First-principles data

* Co6ZnGe (space group No. 123), ferromagnetically ordered: mTASK D(E) averaged from about 0.2 eV below to about 0.2 eV above EF 0.673 states/eV per atom, spin polarization near EF -63.41 %, max. atomic spin moment ms 2.220 μ_B
* In4B3As7 (space group No. 160): r²SCAN mass density 5.480 g/cm3, mean distance to the closest neighbouring atom 2.290 Å, a 3.923 Å, unit-cell parameter c 69.32 Å, avg. NN distance at the In site (4 neighbors) 2.560 Å
* Ti3SSe3Te2 (space group P3m1), on the lattice of Hf3SSe3Te2: N12-SX calculated energy gap 0.00 eV
* Cd3SeTe2 (space group I-4m2), on the lattice of Hg3SeTe2: HSE calculated energy gap 1.40 eV